DFT results

SrGaGe in P3m1; DFT-r2SCAN; nearest neighbours (Ga–Ge) 2.50 Å; nearest neighbours (Sr–Ga) 3.26 Å
C26H32F2S2 in P-1; r2SCAN+rVV10; nearest neighbours (C–H) 1.08 Å; nearest neighbours (C–F) 1.35 Å; nearest neighbours (C–C) 1.37 Å; nearest neighbours (C–S) 1.71 Å
RhPtGa4 in P4/mmm; DFT-r2SCAN; nearest neighbours (Rh–Ga) 2.53 Å; nearest neighbours (Pt–Ga) 2.58 Å
Li4RhH6 in R-3c; DFT-r2SCAN; nearest neighbours (Rh–H) 1.71 Å; nearest neighbours (Li–H) 2.03 Å
ThBr3Cl in C2/m; r2SCAN+rVV10; nearest neighbours (Th–Cl) 2.55 Å; nearest neighbours (Th–Br) 2.92 Å
KPdTl in P21/m; DFT-r2SCAN; nearest neighbours (Pd–Tl) 2.77 Å; nearest neighbours (K–Pd) 3.34 Å
HgVCl3 in P-1; r2SCAN+U+rVV10; nearest neighbours (V–Cl) 2.38 Å; nearest neighbours (Hg–Hg) 2.86 Å
Bi2CrS4 in C2/m; DFT-r2SCAN; nearest neighbours (Cr–S) 2.41 Å; nearest neighbours (Bi–S) 2.63 Å
KPbHF6 in P1; DFT-r2SCAN; nearest neighbours (H–F) 1.03 Å; nearest neighbours (Pb–F) 2.01 Å; nearest neighbours (K–F) 2.68 Å
GdHS in P63/mmc; DFT-r2SCAN; nearest neighbours (Gd–H) 2.20 Å; nearest neighbours (Gd–S) 2.89 Å
C39H31NO4S in P1; r2SCAN+rVV10; nearest neighbours (C–H) 1.08 Å; nearest neighbours (C–O) 1.21 Å; nearest neighbours (C–C) 1.34 Å; nearest neighbours (O–S) 1.44 Å; nearest neighbours (C–N) 1.47 Å
Sc3Te in P4/mmm; DFT-r2SCAN; nearest neighbours (Sc–Te) 3.12 Å; nearest neighbours (Sc–Sc) 3.16 Å
CuZn6Al2 in C2/m; DFT-r2SCAN; nearest neighbours (Cu–Zn) 2.52 Å; nearest neighbours (Zn–Zn) 2.53 Å; nearest neighbours (Cu–Al) 2.55 Å
PrNi5 in P6/mmm; DFT-r2SCAN; nearest neighbours (Ni–Ni) 2.43 Å; nearest neighbours (Pr–Ni) 2.85 Å
PuHCl in R-3m; r2SCAN+rVV10; nearest neighbours (Pu–H) 2.27 Å; nearest neighbours (Pu–Cl) 2.83 Å
RbPdH2F8 in P-1; DFT-r2SCAN; nearest neighbours (H–F) 0.96 Å; nearest neighbours (Pd–F) 1.86 Å; nearest neighbours (Rb–F) 2.86 Å
K4Sm3BiS8 in R-3m; r2SCAN+rVV10; nearest neighbours (Sm–S) 2.82 Å; nearest neighbours (Bi–S) 2.84 Å; nearest neighbours (K–S) 3.17 Å
ZrInAl in I41/amd; DFT-r2SCAN; nearest neighbours (Zr–Al) 2.88 Å; nearest neighbours (In–In) 3.04 Å
RhIrAsO6 in P-31c; DFT-r2SCAN; nearest neighbours (As–O) 1.85 Å; nearest neighbours (Ir–O) 1.98 Å; nearest neighbours (Rh–O) 2.06 Å
Cs2LiLaAt6 in Fm-3m; r2SCAN+rVV10; nearest neighbours (Li–At) 3.00 Å; nearest neighbours (La–At) 3.21 Å; nearest neighbours (Cs–At) 4.39 Å
YNi4Sn in F-43m; DFT-r2SCAN; nearest neighbours (Ni–Ni) 2.46 Å; nearest neighbours (Ni–Sn) 2.90 Å; nearest neighbours (Y–Ni) 2.90 Å
Mn6Co5Ni in Immm; DFT-r2SCAN; nearest neighbours (Mn–Co) 2.46 Å; nearest neighbours (Mn–Ni) 2.49 Å
RbFeSeS in C2/m; r2SCAN+rVV10; nearest neighbours (Fe–S) 2.23 Å; nearest neighbours (Fe–Se) 2.35 Å; nearest neighbours (Rb–S) 3.34 Å
AgGa4Al3 in C2/m; DFT-r2SCAN; nearest neighbours (Ga–Al) 2.67 Å; nearest neighbours (Ga–Ga) 2.71 Å; nearest neighbours (Ag–Al) 2.79 Å
KTl2Cu2Br7 in I4/mmm; r2SCAN+rVV10; nearest neighbours (Cu–Br) 2.51 Å; nearest neighbours (Tl–Br) 3.23 Å; nearest neighbours (K–Br) 3.52 Å
Ti3AlO in Pm-3m; DFT-r2SCAN; nearest neighbours (Ti–O) 2.05 Å; nearest neighbours (Ti–Al) 2.90 Å
C15H11Cl2NOS in P-1; r2SCAN+rVV10; nearest neighbours (C–H) 1.08 Å; nearest neighbours (C–O) 1.22 Å; nearest neighbours (C–C) 1.38 Å; nearest neighbours (C–N) 1.38 Å; nearest neighbours (C–Cl) 1.74 Å; nearest neighbours (C–S) 1.80 Å
CaNiRhP2 in I4/mmm; DFT-r2SCAN; nearest neighbours (Ni–P) 2.25 Å; nearest neighbours (Rh–P) 2.44 Å; nearest neighbours (Ca–P) 3.00 Å
Rb4LiNp3O12 in Im-3m; DFT-r2SCAN; nearest neighbours (Np–O) 1.88 Å; nearest neighbours (Li–O) 2.43 Å; nearest neighbours (Rb–O) 3.04 Å
CuC2O4·3H2O in Pcca; r2SCAN+rVV10; nearest neighbours (H–O) 0.97 Å; nearest neighbours (C–O) 1.25 Å; nearest neighbours (Cu–O) 1.94 Å
Mg3Ni2Sn3 in Cmcm; DFT-r2SCAN; nearest neighbours (Ni–Sn) 2.51 Å; nearest neighbours (Mg–Ni) 2.78 Å; nearest neighbours (Mg–Sn) 2.91 Å
Cs2CdSnSe4 in I-42m; r2SCAN+rVV10; nearest neighbours (Sn–Se) 2.56 Å; nearest neighbours (Cd–Se) 2.71 Å; nearest neighbours (Cs–Cs) 3.57 Å